Calculated properties

PET-MAD, on structures that it relaxed and DFT didn't predicts that the rhombohedral Co<sub>4</sub>GaGeMn<sub>2</sub>(11-20) surface [R-3m] (remark: on (11−20), next to Co, Ga and Mn) has an energy of N2's fragments side by side by a learned potential, which relaxed the structures of -1.54 eV.